r2SCAN meta-GGA run on NaAlF4 in Cmcm finished: formation energy = -3.6 eV per atom
r²SCAN+rVV10 run on Zr2BBr2 in R-3m finished: formation energy = -1.4 eV per atom
r²SCAN+rVV10 run on CuGe2As3 in Cc finished: formation energy = -0.1 eV per atom
r2SCAN meta-GGA run on Hf2AlN MAX phase finished: formation energy = -1.2 eV per atom
r2SCAN meta-GGA run on Sr2IrO4 in I41/acd finished: formation energy = -2.2 eV per atom
rev-vdW-DF2 run on Bi8Te3 in R-3m finished: formation energy = -0.1 eV per atom
r2SCAN meta-GGA run on ScGaO3 in Pna21 finished: formation energy = -3.0 eV per atom
r2SCAN meta-GGA run on BaAu2Sb2 in P21/m finished: formation energy = -0.7 eV per atom
r2SCAN meta-GGA run on Y2FeCo2 in Immm finished: formation energy = -0.1 eV per atom
r2SCAN meta-GGA run on Ca3In2O6 in Pbam finished: formation energy = -2.6 eV per atom
r2SCAN meta-GGA run on RuAl3 in P42/mnm finished: formation energy = -0.5 eV per atom
r²SCAN+U run on Cu2MoO4 in Fddd finished: formation energy = -1.3 eV per atom
r2SCAN meta-GGA run on BaZrN2 in P4/nmm finished: formation energy = -1.5 eV per atom
r2SCAN meta-GGA run on BaPdSi3 in I4mm finished: formation energy = -0.5 eV per atom
r2SCAN meta-GGA run on Hf4Al3 in P6/mmm finished: formation energy = -0.4 eV per atom
r2SCAN meta-GGA run on Au2ZrAl in Fm-3m finished: formation energy = -0.6 eV per atom